## clean Co(0001), surface Co atom (bonded to H and 9 Co, and to As of the adsorbate; 0.1 Å above the adsorbate-free surface's top heavy atom) beside reacted AsH3 (split into As (on Co) and 3 × H (on Co)), adsorbed at an areal density of 1.19/nm²
RPBE ΔSCF on r²SCAN+rVV10 geometries results
remark: its lab check passed, but had no case like this; its calibration, in a metal, may not carry over; other products may be lower; about the mean of a spin-split line
Co 2p3/2 core-level binding energy (CLBE, Fermi-level reference, aligned to one measured peak): 778.17 eV

## (111)-oriented CoSi2 with a bare surface ending in the atomic planes Si, Co, Si, surface Co atom (bonded to 7 Si, and to Zn of the adsorbate; 0.6 Å below the adsorbate-free surface's top heavy atom) beside reacted ZnMe2 (split into CH3Zn (on Co) and CH3 (on Si)), adsorbed at an areal density of 0.91/nm²
r²SCAN ΔSCF on r²SCAN+rVV10 geometries results
remark: its lab check passed, but had no case like this; its calibration, in a metal, may not carry over; other products may be lower
Co 2p3/2 core-level binding energy (CLBE, Fermi-level reference, aligned to one measured peak): 778.40 eV